Calculations on a surface Cu atom (bonded to 9 Cu, and to 2 C of the adsorbate; level with the adsorbate-free surface's top heavy atom) beside intact adsorbed hexafluorobutadiene on clean Cu(111) surface (adsorbed at an areal density of 1.14/nm²) with r2SCAN+rVV10 yield a shortest bond length Cu-Cu of 2.47 Å, a longest bond length Cu-Cu of 2.57 Å, a shortest bond length Cu-C (to the adsorbate) of 2.42 Å and a longest bond length Cu-C (to the adsorbate) of 2.44 Å.